Calculated properties

## Mn4CN [Fdd2]
DFT-PBEsol results
mixing enthalpy with respect to Pnnm Mn<sub>2</sub>N and Pnnm Mn<sub>2</sub>C: -8.713 meV atom⁻¹
Poisson's ratio (Voigt–Reuss–Hill average): 0.274
longitudinal wave velocity of the polycrystalline aggregate: 7.165 km/s
polycrystalline shear wave velocity: 4.000 km/s
Debye temperature derived from elastic moduli: 629.9 K